Computed values

crystal	symmetry	functional	energy of mixing from ZnInAsTe and ZnInPTe in the R3m structure [meV/atom]
AsIn3P2Te3Zn3	No. 8	vdW-DF2	0.235